Simulation summary

A C atom (in C2H5O; bonded to 3 H and C) of reacted Si(OEt)4 (split into C6H15O3Si (on Hf and O) and C2H5O (on Hf)) on bare, unpassivated (001) surface of the monoclinic polymorph of HfO$_2$ (coverage 0.95 × 10¹⁴ cm⁻²) was studied in r2SCAN ΔSCF on r2SCAN+rVV10 geometries (remark: its lab check passed, but had no case like this; the surface is metastable, as it has a lower form; other products may be lower), where its core-level C 1s binding energy (from the vacuum level of the adsorbate-free surface, calibrated to one measured line) equals 290.53 eV.
Within r2SCAN ΔSCF on r2SCAN+rVV10 geometries, a C atom (bonded to 3 H and O; one of 4 alike) of intact adsorbed Hf(OMe)4 on OH-terminated anatase TiO$_2$(001) (4.7 terminal OH nm⁻²) (coverage 0.78 × 10¹⁴ cm⁻²) (remark: its lab check passed, but had no case like this; the real surface's full reconstruction is left out) is found to have a core-level C 1s binding energy (from the vacuum level of the adsorbate-free surface, calibrated to one measured line) of 291.79 eV.